{"formula": "Ir(111) with adsorbed CH₃C(O)NCH", "xc": "rev-vdW-DF2", "C-O bond length within the adsorbate [Å]": 1.26}
{"formula": "WO₂Br₂* → WOBr₂* + O* on W(110)", "xc": "harmonic transition-state theory on rev-vdW-DF2", "remark": "this method missed its lab check on barriers; the barrier may be far too high, as the path may not begin at the reactant's lowest pose; no saddle, as the path falls straight to the products; further bonds break past the saddle", "log10 of the backward rate constant in s⁻¹ (300 °C, per site at unit coverages)": 6.5, "log10 of the reaction probability per collision from the gas (300 °C)": 0.0}
{"formula": "a-SiBCN containing 8 at.% H (Si₂₈B₂₄N₅₄C₈H₁₀ cell)", "case": "one CO2 molecule", "xc": "transition-state theory on r²SCAN on r²SCAN+rVV10 geometries", "remark": "not checked against measurements; the glass is a bond-switching model; may hold only below about 10^3 Pa; for the intact gas, which may also react with the glass; may be too low, as a cell with no path isn't counted; uncertain by an order of magnitude or more; a real film may be far more permeable; in some cells the gas reacts beyond the saddle", "log10 of the permeability in mol/(m s Pa) (dilute gas, 25 °C, median over 3 cells)": -35.1}
{"formula": "5-monolayer-thick WSe₂ film stacked AbA/BcB/AbA/BaB/AcA from bottom to top", "case": "stacking sequence read from the bottom up, capital letters denote anions", "xc": "HSE06 on r²SCAN+rVV10 geometries", "remark": "not checked against measurements", "conduction band minimum relative to the vacuum above (at 0.53 of the way from Γ to K) [eV]": -3.642, "share of the conduction band minimum on layer 1 from the bottom [%]": 6, "share of the conduction band minimum on layer 2 from the bottom [%]": 16, "share of the conduction band minimum on layer 3 from the bottom [%]": 37, "share of the conduction band minimum on layer 4 from the bottom [%]": 32, "share of the conduction band minimum on layer 5 from the bottom [%]": 8}